Computed values

formula	case	functional	remark	result
diffusion of the Ti self-interstitial along the metastable form of the coincidence interface of C54 TiSi2(001) with N-terminated wurtzite AlN(000-1)	surface unit cell ratio 4:9, rotation angle 0.1°, AlN strain 2.5% and 1.9%, axis convention a < b < c	r2SCAN meta-GGA	this method missed its lab check; an idealized interface; the defect's lowest form includes an antisite, and might come apart; a path might leave an antisite behind; not relaxed in its magnetic state; the clean interface may be only metastable	migration barrier (along [110]) 2.62 eV; migration barrier (in the plane, perpendicular to [110]) 2.91 eV; migration barrier in the easiest direction minus the bulk's 1.54 eV; migration barrier in the easiest direction minus the bulk's, plus the segregation energy -2.34 eV
amorphous SiO2 surface with an OH density of 4.1 nm⁻²	reaction imidazole → N2C3H3* + H* (by N-H scission, opening one of the surface's Si-O bonds), 1.45 nm² slab cell, gas phase at 10 Pa	transition-state theory on rev-vdW-DF2//r2SCAN+rVV10	this method missed its lab check on sticking probabilities; one patch of a glass that a learned potential made; the product can fall back, so it assumes a further step that takes 1 s; the slab has a lower form; with estimated vibrations	log10 of the net rate per site in s⁻¹, ignoring competing reactions (150 °C) -15.5; log10 of the net rate per site in s⁻¹, ignoring competing reactions (250 °C) -13.8; log10 of the net rate per site in s⁻¹, ignoring competing reactions (350 °C) -13.9; log10 of the net rate per site in s⁻¹, ignoring competing reactions (450 °C) -14.0